HgZn$_2$S$_3$ (No. 44)
functional: Stillinger-Weber (force field)
cell volume per atom: 21.4 Å³ per atom

K$_2$NaGaH$_6$ (No. 225)
functional: r2SCAN
cell volume per atom: 13.0 Å³ per atom

MgAg$_3$In$_3$ (No. 148)
functional: PET-OMAD-S (machine-learned potential)
cell volume per atom: 21.7 Å³ per atom

Ag3TeSeS2F (Cm)
functional: r2SCAN
cell volume per atom: 23.8 Å³ per atom

In2SiS (P-4m2)
functional: LDA
cell volume per atom: 26.4 Å³ per atom

Ba$_3$La$_3$As$_2$PSe$_3$ (No. 8)
functional: HSE06
cell volume per atom: 32.6 Å³ per atom

Ni2Fe2Co3 (Cm)
functional: EAM (force field)
cell volume per atom: 11.2 Å³ per atom

RuCo$_4$Al$_5$ (No. 65)
functional: PET-OMat-S (machine-learned potential)
cell volume per atom: 12.0 Å³ per atom

SiGeC$_2$ (No. 8)
functional: r2SCAN
cell volume per atom: 11.1 Å³ per atom

ZrTa$_2$N (No. 129)
functional: r2SCAN+SOC
cell volume per atom: 15.4 Å³ per atom

PtAl4Si (R-3m)
functional: PBEsol
cell volume per atom: 17.4 Å³ per atom

Sc$_2$Ti$_2$Ni$_8$Al$_3$Ga (No. 8)
functional: r2SCAN
cell volume per atom: 13.7 Å³ per atom